Computed values

With AM05, we obtain for Lu2Ge2O7 (C2/m) an electron effective mass of 0.41 m_0.

With LDA, we obtain for the neutral niobium vacancy (site 5 of 5) in Nb12Al3Sn (No. 47) (32-atom cell, from the pure elements) (remark: doubtful: it includes the strain energy of another functional's geometry) an E_form of 2.61 eV.

With r2SCAN+rVV10, we obtain for the (11-20) surface plane of AlB2-type BaGa2 (17.5 Å film) a work function φ of 3.17 eV.

Calculations on neutral germanium on the silicon site (site 4 of 4) in SnSi7Ge8 (No. 111) (32-atom cell, from the pure elements) with r²SCAN yield an E_form of 0.00 eV.

Calculations on a free-standing 2D crystal of Zr2SeTe3 (No. 164) (2 layers) with r2SCAN+SOC yield a density of states within about 0.2 eV of the Fermi energy of 0.146 states/eV per atom.

With HSE06, we obtain for the neutral oxygen vacancy in Mg2HfO4 (No. 141) (28-atom cell, from the pure elements) (remark: doubtful: two programs disagree under PBEsol) an E_form of 6.83 eV.

With r²SCAN, we obtain for the neutral tellurium vacancy in a sheet of ZrTe (36-atom cell, Zr-rich) an E_form of 0.93 eV.

With PBEsol, we obtain for Cu4Al3GaSe2Te6 (No. 1) an excess enthalpy over a mechanical mixture of Cm Cu2Ga2SeTe3 and Cm Cu2Al2SeTe3 of -0.743 meV per atom.

With r²SCAN, we obtain for Lu substituting for Sr (site 1 of 2) in Sr6S5Se (C2/m) (1 in 24) a cell length a of 7.403 Å, a cell parameter along the b axis of 12.83 Å, a unit-cell parameter c of 7.407 Å, an average bond length at the dopant site (6 nearest neighbors) of 2.810 Å and a change in average atomic volume of -1.749 %.

With PBEsol, we obtain for VCr2Mn3 (P4/mmm) an atomic volume of 11.0 Å³/atom.

With PBEsol, we obtain for C substituting for P (next to 2 Co, 1 Fe and 1 P) in FeCoP4 (P2/m) (1 in 16) a substitution energy E_sub of 3.12 eV.

With PBEsol+DMFT, we obtain for Pd3Cd (Pm-3m) a maximum long-time d-shell magnetic moment in the paramagnetic phase of 0.046 Bohr magnetons, an instantaneous d-shell moment (maximum over sites) of 0.557 Bohr magnetons and a quasiparticle mass enhancement of 1.069.